compound  space group  case  functional  minimum B-Si distance [angstrom]  minimum B-Pd distance [angstrom]  distance between the B atom and the closest Si site of the perfect lattice [angstrom]
Pd2Si  P-62m  interstitial B, most stable site, B next to 2 Si and 3 Pd  r²SCAN  2.10  2.15  1.75